{"formula": "O3TiZn", "sg": "No. 2", "xc": "r2SCAN+D3(BJ)", "mean atomic volume [Å³/atom]": 14}
{"formula": "Au2IrZn3", "sg": "No. 123", "xc": "HSE06 hybrid DFT", "mean atomic volume [Å³/atom]": 15}
{"formula": "MoPtW2", "sg": "No. 47", "xc": "HSE06 hybrid DFT", "mean atomic volume [Å³/atom]": 16}
{"formula": "AcNaTe2", "sg": "No. 194", "xc": "GGA-PBEsol", "mean atomic volume [Å³/atom]": 37}